1. Ta<sub>2</sub>SrBa<sub>3</sub>O<sub>9</sub> (No. 194), -1.6% equibiaxial strain in (10-10): r2SCAN meta-GGA hole mass (harmonic mean over directions) 2.649 m_e
2. NbTaScYO<sub>8</sub> (No. 3), [001] axis strained by -3.6%, remaining dimensions unchanged: LAK hole mass (harmonic mean over directions) 1.842 m_e